First-principles data

intermetallic CaLaRh2Sn4 (P-1, triclinic) was studied in DFT (LDA), where its density of states N(E) averaged over approximately E_F ± 0.4 eV equals 0.445 states/eV per atom.